{"formula": "La4PdPS2", "sg": "P2/m", "xc": "LAK", "remark": "doubtful: it includes the strain energy of another functional's geometry", "formation energy [eV per atom]": -1.82}
{"formula": "Cu2CdSiS2Se2", "sg": "C2", "case": "Zn substituting for Cd, 1 in 4", "xc": "r2SCAN meta-GGA", "substitution energy [eV]": -0.05}